Calculated properties

- distrontium zinc disilicate in #113: DFT-r2SCAN formation energy per atom -3.02 eV atom⁻¹
- Th2NS in R-3m: DFT-r2SCAN formation energy per atom -1.87 eV atom⁻¹
- La3Ga2CrO9 in #5: r2SCAN+U formation energy per atom -3.10 eV atom⁻¹
- TlTi6O4N4 in #11: DFT-r2SCAN formation energy per atom -2.30 eV atom⁻¹
- PrSbTe in #129: DFT-r2SCAN formation energy per atom -1.38 eV atom⁻¹
- Ba6Lu3MgHO9Br4 in #38: HSEsol formation energy per atom -2.84 eV atom⁻¹
- zirconium(IV) selenide in #141: DFT-HSE06 formation energy per atom -1.39 eV atom⁻¹
- Ag2HgSnS4 in #121: DFT-r2SCAN formation energy per atom -0.31 eV atom⁻¹
- KGaTe2 in I-42d: r2SCAN+rVV10 formation energy per atom -0.79 eV atom⁻¹
- InSb31O48 in #1: r2SCANh formation energy per atom -1.39 eV atom⁻¹
- chalcopyrite InGaP2: DFT-r2SCAN formation energy per atom -0.44 eV atom⁻¹
- Cs2Mg2PtTiSb2O12 in P312: DFT-r2SCAN formation energy per atom -2.08 eV atom⁻¹
- Cu2NiTiO4 in #13: r2SCAN+U formation energy per atom -1.76 eV atom⁻¹
- MnHf29N40 in #8: DFT-r2SCAN formation energy per atom -1.81 eV atom⁻¹
- Fe7Co4Ga in P-1: DFT-r2SCAN formation energy per atom -0.14 eV atom⁻¹
- Bi23MoAs8Te24 in #8: r2SCAN+rVV10 formation energy per atom -0.12 eV atom⁻¹
- Ba3Ta3O10 in #12: DFT-r2SCAN formation energy per atom -3.23 eV atom⁻¹
- Sr2PdBON in P4/nmm: r2SCAN+rVV10 formation energy per atom -1.67 eV atom⁻¹
- Cu2MgHfTe4 in #111: r2SCAN+rVV10 formation energy per atom -0.59 eV atom⁻¹
- PtIn3 in #63: DFT-r2SCAN formation energy per atom -0.41 eV atom⁻¹
- Eu2RuH6 in #225: r2SCAN+rVV10 formation energy per atom -0.70 eV atom⁻¹
- Cu2GaAlO4 in #164: DFT-HSE06 formation energy per atom -1.80 eV atom⁻¹
- NaCaOF in #123: DFT-r2SCAN formation energy per atom -2.80 eV atom⁻¹
- Bi3Al5O12 in #230: DFT-HSE06 formation energy per atom -2.34 eV atom⁻¹